DFT results

- C17H14ClCuN5O2 in P-1: r2SCAN+rVV10 NN O–H separation 0.99 angstrom, NN N–H separation 1.01 angstrom, NN C–H separation 1.08 angstrom, NN C–N separation 1.17 angstrom, NN C–O separation 1.25 angstrom, closest C–C contact distance 1.36 angstrom